| crystal | symmetry | case | theory | remark | E_form [eV] |
|---|---|---|---|---|---|
| triclinic Rb3RhF6 | P-1, No. 2 | neutral Rb interstitial, pure-element reservoirs, 30-atom supercell | HSE06 | doubtful: it includes the strain energy of another functional's geometry | -0.1 |
| tetragonal Ag12Zn3Ga | P4/mmm, No. 123 | neutral C in an interstitial position, pure-element reservoirs, 32-atom supercell | MACE-MPA-0 (machine-learned potential) | - | 3.4 |